We ran rev-vdW-DF2 on the band of the Si-O stretch of OH bonded to Si (mixed with the bend of OH bonded to Si; motion of the slab's own bonds; 6 modes per cell) at the reacting site before the step O-H* + HfCp2Me2 → O-Hf(C5H5)2Me* + CH4 on hydroxylated α-cristobalite SiO2(101) (single silanols, 4.9 OH/nm²) (1.6 nm² surface cell) (remark: such values missed their lab check in r2SCAN+rVV10) and found that its intensity-weighted ⟨ν̃_harm⟩ is 894 cm^-1.